Computed values

formula; system; method; remark; ¹⁷O NMR quadrupolar coupling parameter C_Q [MHz]
amorphous InGaZnO4 of low density (4.75 g/cm³); O atom (bonded to 2 In and 1 Ga at 1.81 to 2.22 Å), defect-free, quenched sample 8; HSE06 on r²SCAN geometries; "such values missed their lab check; a learned potential made the glass; the sign means little, as η is near 1"; -5.56